Q: What does r²SCAN give for rhombohedral BiLi3Te3 (#161)?
A: The high-frequency dielectric constant ε_∞ (r2SCAN) is 7.28.

Task: estimate the r²SCAN result for tetragonal Be2SrN2 (#140).
Answer: high-frequency dielectric constant ε_∞ (r2SCAN) 4.66

Q: What does r²SCAN give for monoclinic RbAuI4O12 (#5)?
A: The high-frequency dielectric constant ε_∞ (r2SCAN) is 3.93.

Task: estimate the r²SCAN result for orthorhombic aluminum oxide iodide (#59).
Answer: high-frequency dielectric constant ε_∞ (r2SCAN) 4.18

Task: estimate the r²SCAN result for trigonal plumbous fluoride (#164).
Answer: high-frequency dielectric constant ε_∞ (r2SCAN) 3.44
Measurements on PbF2 (phase not stated) find an electronic permittivity of 3.08.

Q: What does r²SCAN give for cubic plumbous chloride (#225)?
A: The high-frequency dielectric constant ε_∞ (r2SCAN) is 4.29.
As measured, PbCl2 (Pnma) has an electronic permittivity of 4.5 (square of refractive index).

Task: estimate the r²SCAN result for monoclinic AgWO3(OH)·H2O (#4).
Answer: high-frequency dielectric constant ε_∞ (r2SCAN) 4.38

Task: estimate the r²SCAN result for cubic YLiCs2F6 (#225).
Answer: high-frequency dielectric constant ε_∞ (r2SCAN) 2.33

Q: What does r²SCAN give for orthorhombic TaLiCs2S4 (#70)?
A: The high-frequency dielectric constant ε_∞ (r2SCAN) is 3.27.

Q: What does r²SCAN give for orthorhombic FrB3O5 (#19)?
A: The high-frequency dielectric constant ε_∞ (r2SCAN) is 2.53.

Task: estimate the r²SCAN result for K3BaHTe2 (I4mm).
Answer: high-frequency dielectric constant ε_∞ (r2SCAN) 4.06

Q: What does r²SCAN give for SrCd2Sb2 (P-3m1)?
A: The high-frequency dielectric constant ε_∞ (r2SCAN) is 12.93.

Q: What does r²SCAN give for monoclinic barium thiocyanate (#12)?
A: The high-frequency dielectric constant ε_∞ (r2SCAN) is 3.10.

Q: What does r²SCAN give for WMoTe4 (P-6m2)?
A: The high-frequency dielectric constant ε_∞ (r2SCAN) is 16.66.

Q: What does r²SCAN give for BaGaGeH (P3m1)?
A: The high-frequency dielectric constant ε_∞ (r2SCAN) is 15.31.

Q: What does r²SCAN give for Sr3CdZn5O9 (Cc)?
A: The high-frequency dielectric constant ε_∞ (r2SCAN) is 3.89.